First-principles data

Laves phase Cu₃Mg₂Si | AM05 | density of states within about 0.4 eV of the Fermi level 0.223 states/eV per atom
NbMo3Se8 (Imm2), W substituting for Mo (site 2 of 2), 1 in 6 | r²SCAN+rVV10 (remark: doubtful: the average over energy may be far from the value at the Fermi level itself, and can even change the other way) | density of states within about 0.4 eV of the Fermi level 0.256 states/eV per atom
Si₃C (P3m1), neutral Si(C) (site 1 of 3), 36-site supercell | PBE | density of states within about 0.4 eV of the Fermi level 0.175 states/eV per atom
Bi₂SnMg (R3m) | PBE+D3(BJ) | density of states within about 0.4 eV of the Fermi level 0.239 states/eV per atom
IrZr₂ (I4/mcm), Nb(Zr), substitution level 1/16 | PBEsol | density of states within about 0.4 eV of the Fermi level 1.120 states/eV per atom
AlGaNP (Pmm2), O(P), 25% O doping | r2SCAN | density of states within about 0.4 eV of the Fermi level 0.111 states/eV per atom
Ti₂CN (Cmmm) | PBEsol | density of states within about 0.4 eV of the Fermi level 0.311 states/eV per atom
AlGaNAs (Pmc2₁), O(N), 25% O doping | PW91 | density of states within about 0.4 eV of the Fermi level 0.134 states/eV per atom
WTaN₂ (P3m1), neutral V(N) (next to 4 W), (0001)-oriented, in-plane biaxial strain of +0.8%, supercell size 32 atoms | PBE | density of states within about 0.4 eV of the Fermi level 0.420 states/eV per atom
SiGe2C (P-4m2) | rSCAN | density of states within about 0.4 eV of the Fermi level 0.054 states/eV per atom
ordered Ba₀.₅Sr₀.₅Si₂ (P2/m) | revPBE | density of states within about 0.4 eV of the Fermi level 0.286 states/eV per atom
TaN (P63/mmc) | LDA | density of states within about 0.4 eV of the Fermi level 0.249 states/eV per atom